1. BiInO$_3$ [Pna2$_1$, no. 33]: DFT-HSE06 computed band gap 4.17 eV
2. L10 CoPt [P4/mmm, no. 123], biaxially strained by -0.75% in the (001) plane: HSE03 computed band gap 0.00 eV; vs observed: unstrained CoPt (phase not stated): band gap 0 eV (metallic, no gap)
3. BaCa$_2$Sn [Cmcm, no. 63], biaxially strained by +1.6% in the (001) plane: DFT-HSE06 computed band gap 0.00 eV
4. CsY$_2$H$_7$ [Cmmm, no. 65]: DFT-HSE06 computed band gap 3.46 eV
5. LiAgPb$_2$Cl$_6$ [R3, no. 146]: DFT-HSE06 computed band gap 4.68 eV
6. monoclinic InSeO3Cl [P21/m, no. 11]: B1WC computed band gap 3.93 eV
7. CuF2 [Cmce], on the lattice of AuF2: r2SCAN+D3(BJ)+SOC computed band gap 0.35 eV
8. ordered Ge$_{0.25}$Si$_{0.75}$O$_2$ [P2/m, no. 10]: GW (G0W0 from PBE) computed band gap 6.55 eV
9. InSeF [C2/m, no. 12]: HSE06+D3(BJ) computed band gap 1.89 eV
10. Y$_6$Al$_3$O$_2$ [I4/mmm, no. 139]: DFT (LDA) computed band gap 0.00 eV
11. TiMnFePt [F$\bar{4}$3m, no. 216], biaxially strained by +0.75% in the (001) plane: rVV10 computed band gap 0.00 eV
12. C$_9$H$_7$N$_5$ [P$\bar{1}$, no. 2], P = 4.5 GPa: HSE06+D3 computed band gap 4.45 eV
13. VPt$_2$Te$_6$ [P$\bar{3}$m1, no. 164]: HSEsol computed band gap 0.00 eV
14. W$_3$Si$_2$ [P4/mbm, no. 127], biaxially strained by -1% in the (001) plane: r2SCAN+SOC computed band gap 0.00 eV
15. MgAl$_{10}$O$_{16}$ [R3m, no. 160]: GW (G0W0 from r2SCAN) computed band gap 7.60 eV
16. LiMnBi [P4/nmm, no. 129]: DFT (LDA) (remark: not the ground state) computed band gap 0.00 eV
17. RuInO$_4$ [P2$_1$/c, no. 14], +3% (001) biaxial strain, out-of-plane dimension fixed: DFT-PBEsol computed band gap 0.00 eV
18. HfZr4N5 [I4/mmm], +2.4% biaxial strain in the (001) plane, other dimensions held: LAK computed band gap 0.00 eV
19. TiCo$_2$IrSi$_5$ [P3m1, no. 156], +1% (0001) biaxial strain, out-of-plane dimension fixed: rSCAN computed band gap 0.00 eV
20. ordered Sn$_{0.2}$Ge$_{0.8}$S$_{0.6}$Te$_{0.4}$ [R3m, no. 160], +2.4% (0001) biaxial strain, out-of-plane dimension fixed: TPSS computed band gap 0.58 eV
21. Ti2MnIn [P4/mmm], at 8 GPa: DFT-HSE06 computed band gap 0.00 eV
22. Ga$_2$AlN$_2$P [Imm2, no. 44], +1% (010) biaxial strain, out-of-plane dimension fixed: DFT-HSE06 computed band gap 1.10 eV
23. Ag2ZnSiO4 [C2/m]: GAM computed band gap 0.57 eV
24. ordered Ba$_{0.5}$Sr$_{0.25}$Ca$_{0.25}$Te [P2/m, no. 10]: TPSSh computed band gap 2.15 eV
25. ilmenite-type LiNbO3 [R-3], +1.5% uniaxial strain along [1-100]: GW (G0W0 from HSE06) computed band gap 6.35 eV; vs observed: unstrained LiNbO3 (R3c): band gap 4.0 eV (approximate value)
26. C$_{18}$H$_{12}$N$_2$Se$_2$ [P$\bar{1}$, no. 2]: HSE06+D3(BJ) (remark: doubtful: it relaxed to a cell whose proportions differ from the given one's by over 8%) computed band gap 0.60 eV
27. BiFeO$_3$ [P4mm, no. 99], uniaxially strained by +3% along [100], zero transverse strain: DFT-HSE06 computed band gap 2.84 eV
28. Sc$_3$Cu$_2$Hg [P4/mmm, no. 123]: DFT-HSE06 computed band gap 0.00 eV
29. NiCl$_3$ [R$\bar{3}$, no. 148]: r2SCAN+rVV10 computed band gap 0.00 eV
30. NiZnC$_6$N$_6$ [Fm$\bar{3}$m, no. 225]: DFT-HSE06 computed band gap 5.09 eV
31. PbGe3O8 [Immm]: DFT-HSE06 computed band gap 2.29 eV
32. Mg3Cd2ZnTe6 [P-4m2]: DFT-HSE06 computed band gap 2.33 eV